Calculated properties

Compound & Space group & Method & Result \\
\hline
orthorhombic BaSi2O5 & - & DFT-r2SCAN & mean Bader effective charge QB of Ba 1.68 e; mean Bader effective charge QB of Si 3.32 e; mean Bader effective charge QB of O -1.66 e \\
rhombohedral La2SbS & No. 166 & r2SCAN+rVV10 & mean Bader effective charge QB of La 1.58 e; mean Bader effective charge QB of Sb -1.65 e; mean Bader effective charge QB of S -1.52 e \\
monoclinic potassium calcium rhodium oxide (K2CaRhO4) & No. 10 & DFT-r2SCAN & mean Bader effective charge QB of K 0.81 e; mean Bader effective charge QB of Ca 1.53 e; mean Bader effective charge QB of Rh 1.49 e; mean Bader effective charge QB of O -1.16 e \\
monoclinic BaCaB2O5 & No. 14 & DFT-r2SCAN & mean Bader effective charge QB of Ba 1.65 e; mean Bader effective charge QB of Ca 1.63 e; mean Bader effective charge QB of B 2.40 e; mean Bader effective charge QB of O -1.62 e \\
tetragonal Mn-Pt compound MnPt2 & No. 141 & DFT-r2SCAN & mean Bader effective charge QB of Mn 1.04 e; mean Bader effective charge QB of Pt -0.52 e \\
Sc2Zr3Zn3 & Immm & DFT-r2SCAN & mean Bader effective charge QB of Sc 1.03 e; mean Bader effective charge QB of Zr 0.63 e; mean Bader effective charge QB of Zn -1.32 e \\
tetragonal Ca-Y-Pd compound CaYPd2 & No. 123 & DFT-r2SCAN & mean Bader effective charge QB of Ca 1.33 e; mean Bader effective charge QB of Y 1.64 e; mean Bader effective charge QB of Pd -1.48 e \\
triclinic barium telluride (Ba2Te3) & No. 2 & r2SCAN+rVV10 & mean Bader effective charge QB of Ba 1.41 e; mean Bader effective charge QB of Te -0.94 e \\
tetragonal Co-Ni compound CoNi & No. 141 & DFT-r2SCAN & mean Bader effective charge QB of Co 0.13 e; mean Bader effective charge QB of Ni -0.13 e \\
triclinic lanthanum technetium bromide (La6TcBr10) & No. 2 & r2SCAN+rVV10 & mean Bader effective charge QB of La 1.59 e; mean Bader effective charge QB of Tc -2.17 e; mean Bader effective charge QB of Br -0.74 e \\
cubic Sr-Rh compound Sr8Rh5 & No. 221 & DFT-r2SCAN & mean Bader effective charge QB of Sr 1.17 e; mean Bader effective charge QB of Rh -1.88 e \\
K2LaBiTe4 & P2/m & r2SCAN+rVV10 & mean Bader effective charge QB of K 0.79 e; mean Bader effective charge QB of La 1.76 e; mean Bader effective charge QB of Bi 0.92 e; mean Bader effective charge QB of Te -1.06 e \\